Computed values

cubic scandium(III) oxide [Ia3̄, no. 206]
functional: DFT-r2SCAN
electronic permittivity: 4.26
lowest optical vibration: 165 cm⁻¹
highest vibration at Γ, with the longitudinal shift: 718 cm⁻¹
polar coupling factor 1/ε∞ − 1/ε0: 0.1707
expt.: electronic permittivity = 4 (square of refractive index)

NiRhSn4 [P4/mmm], (112) surface, no spin
functional: DFT-r2SCAN
work function: 4.53 eV

MgSnP₂ [I4̄2d, no. 122]
functional: DFT-HSE06
lattice thermal conductivity along a at 300 K by the Boltzmann equation in HSE06: 19.15 W/(m K)
lattice thermal conductivity along b at 300 K by the Boltzmann equation in HSE06: 19.15 W/(m K)
lattice thermal conductivity along c at 300 K by the Boltzmann equation in HSE06: 22.43 W/(m K)
free path beyond which half of the heat is carried at 300 K by the Boltzmann equation in HSE06: 263.2 nm
mean lattice thermal conductivity with one isotope of each element at 300 K by the Boltzmann equation in HSE06: 21.48 W/(m K)
share of the heat-carrying phonons' scattering that is by four-phonon collisions at 300 K by the Boltzmann equation in HSE06: 8.0 %

HfTiCN [R3m, no. 160]
functional: the Boltzmann equation for a metal (on r²SCAN's electron-phonon coupling, with PBEsol's spin-orbit correction)
mean free path of electrons at 300 K in r2SCAN, with any correction for spin-orbit coupling: 7.0 nm
phonon-limited resistivity at 300 K: 14.52 μΩ cm
resistivity at 300 K of a square wire 8 nm wide in r2SCAN, with any correction for spin-orbit coupling: 28.1 μΩ cm
Drude lifetime of the electrons at 300 K in r2SCAN, with any correction for spin-orbit coupling: 8.9 fs
ratio of the highest to the lowest resistivity by direction in r2SCAN, with any correction for spin-orbit coupling: 1.05
phonon-limited resistivity at 300 K along the best direction in r2SCAN, with any correction for spin-orbit coupling: 14.07 μΩ cm

Sr2Ti3O8 [C2/m]
functional: perturbation theory (r²SCAN+U)
electronic permittivity, as AMSET was given it: 4.3

Mg₃Nb₂O₈ [Cmce, no. 64]
functional: DFT-r2SCAN
static dielectric constant: 8.5

Ti₂NiB₂ [Cmmm, no. 65]
functional: r²SCAN+rVV10
width of the hyperbolic range of photon energy: 0.00 eV
chroma C*: 1
lightness L*: 76
redness a*: -1
yellowness b*: -1
least plasma energy over polarisations: 2.65 eV

La2Hg3Sn3 [Pmmm]
functional: r²SCAN+rVV10
magnetic moment: 0.00 μB/atom

Sb₄SiTe₇ [P3̄m1, no. 164]
functional: DFT-HSE06
calculated band gap: 0.49 eV

GSO (gadolinium orthosilicate)
functional: DFT-r2SCAN
shear modulus: 58 GPa
Young's modulus: 152 GPa

Y₂PdGa [P2₁/m, no. 11], (101̄) facet
functional: DFT-r2SCAN
surface energy: 0.95 J/m2

TlAc₃O₆ [Cmc2₁, no. 36]
functional: r²SCAN+rVV10
volume: 18.2 Å³/atom

chalcopyrite BeGeAs₂, (112) facet
functional: DFT-r2SCAN
remark: may be polar
surface energy: 1.06 J/m2

ordered HgGe₀.₅Si₀.₅P₂ [I4̄, no. 82], gap: HSE06, wavelength: 589, thickness: 500
functional: DFT-r2SCAN
calculated Kane energy of the transition across the least direct gap: 3.85 eV

Ti₃Sn [Pm3̄n, no. 223], (100) facet
functional: DFT-r2SCAN
surface energy: 1.69 J/m2

chalcopyrite silver gallium ditelluride, temperature: 300
functional: DFT-HSE06
lattice thermal conductivity in its best direction at 300 K by the Boltzmann equation in HSE06: 2.08 W/(m K)
mean lattice thermal conductivity with one isotope of each element at 300 K by the Boltzmann equation in HSE06: 2.09 W/(m K)
share of the heat-carrying phonons' scattering that is by four-phonon collisions at 300 K by the Boltzmann equation in HSE06: 21.7 %
free path beyond which half of the heat is carried at 300 K by the Boltzmann equation in HSE06: 98.5 nm
lattice thermal conductivity along a at 300 K by the Boltzmann equation in HSE06: 2.08 W/(m K)
lattice thermal conductivity along b at 300 K by the Boltzmann equation in HSE06: 2.08 W/(m K)
expt.: thermal conductivity = 1 W/(m K) (chalcopyrite, 300 K)

CaMgSn₂As₄ [I4̄, no. 82]
functional: G0W0 with spin-orbit coupling
calculated band gap: 1.38 eV

Ag₂ZnSnTeS₃ [P1, no. 1]
functional: DFT-HSE06
volume: 25.4 Å³/atom

V8O [P42/mnm]
functional: DFT-r2SCAN
mean linear thermal expansion at 300 K in the full quasi-harmonic approximation by r2SCAN: 7.1 10⁻⁶/K
share of the positive part of the expansion at 300 K that modes with a negative Grüneisen parameter cancel, by r2SCAN: 0.00 %

Bi₃NbO₇ [P1̄, no. 2], (001) facet
functional: r²SCAN+rVV10
surface energy: 0.57 J/m2

super-Cmcm indium(III) antimonide
functional: r²SCAN+rVV10
density: 7.03 g/cm³
energy above competing phases: 136 meV/atom
cohesive energy: 2.79 eV/atom
states at Fermi level: 0.32 per eV per atom
expt.: InSb (F-43m): cohesive energy = 523 kJ/mol (298 K, enthalpy of atomization at 25 C); InSb (cubic, F-43m): density = 5.775 g/cm³ (300 K)

chalcopyrite NaPN₂ [I4̄2d, no. 122]
functional: DFT-r2SCAN
lattice thermal conductivity along a at 300 K by the Boltzmann equation in r2SCAN: 18.18 W/(m K)
lattice thermal conductivity along b at 300 K by the Boltzmann equation in r2SCAN: 18.18 W/(m K)
lattice thermal conductivity along c at 300 K by the Boltzmann equation in r2SCAN: 16.66 W/(m K)
free path beyond which half of the heat is carried at 300 K by the Boltzmann equation in r2SCAN: 67.4 nm
mean lattice thermal conductivity with one isotope of each element at 300 K by the Boltzmann equation in r2SCAN: 17.68 W/(m K)
share of the heat-carrying phonons' scattering that is by four-phonon collisions at 300 K by the Boltzmann equation in r2SCAN: 8.3 %

Ta6RhAu [Pm-3]
functional: DFT-r2SCAN
density: 16.62 g/cm³
energy above competing phases: 27 meV/atom
cohesive energy: 7.29 eV/atom
states at Fermi level: 0.79 per eV per atom

BaGa2SiS6 [P1]
functional: DFT-HSE06
magnetic moment: 0.00 μB/atom

ZnSc₂O₄ [Fd3̄m, no. 227]
functional: r²SCAN+rVV10
lattice thermal conductivity along a at 300 K by the Boltzmann equation in r2SCAN: 16.73 W/(m K)
lattice thermal conductivity along b at 300 K by the Boltzmann equation in r2SCAN: 16.73 W/(m K)
lattice thermal conductivity along c at 300 K by the Boltzmann equation in r2SCAN: 16.73 W/(m K)
free path beyond which half of the heat is carried at 300 K by the Boltzmann equation in r2SCAN: 99.1 nm
mean lattice thermal conductivity with one isotope of each element at 300 K by the Boltzmann equation in r2SCAN: 16.92 W/(m K)
share of the heat-carrying phonons' scattering that is by four-phonon collisions at 300 K by the Boltzmann equation in r2SCAN: 5.0 %

Rb₅O₂F [Cmcm, no. 63], (110) facet
functional: DFT-r2SCAN
surface energy: 0.14 J/m2

Sb₂OSe₂ [C2/m, no. 12]
functional: r²SCAN+rVV10
shear modulus: 20 GPa
Young's modulus: 49 GPa

Sr₄Nb₂O₉ [P2₁/c, no. 14]
functional: HSEsol
formation energy: -3.08 eV/atom

ScSe₂ [C2/m, no. 12]
functional: DFT-HSE06
calculated band gap: 0.91 eV

GdPdBi [F4̄3m, no. 216]
functional: DFT-r2SCAN
volume: 25.4 Å³/atom

DyNi2Ga [Pnma]
functional: DFT-r2SCAN
remark: 4f levels left out
calculated band gap: 0.00 eV

AuSi [Cmcm]
functional: r²SCAN+rVV10
bulk modulus: 63 GPa